{"formula": "Ge1 Mn2 Ta1", "sg": "P4/mmm", "case": "Ga_{Ge} center, 25% Ga", "xc": "WC", "density of states within about 0.4 eV of the Fermi energy [states/eV per atom]": 0.786, "DOS spin polarization near E_F [%]": -53.74, "M_tot per cell [μB]": 4.693, "highest spin moment of any atom [μB]": 0.680}
{"formula": "PbAt2", "sg": "P63mc", "case": "sheet, 1 layer", "xc": "mBEEF", "calculated minimum direct band gap [eV]": 2.712}
{"formula": "Sr2 Zn3", "sg": "Cmce", "case": "(110) slab, 5.0 Å film", "xc": "DFT-PBEsol", "density of states within about 0.2 eV of the Fermi energy [states/eV per atom]": 0.791}
{"formula": "Cd5 S3 Se2", "sg": "Cm", "case": "P_{S} center (site 1 of 2), 1 in 9", "xc": "MACE-MPA-0 (machine-learned potential)", "substitution energy [eV]": 1.33}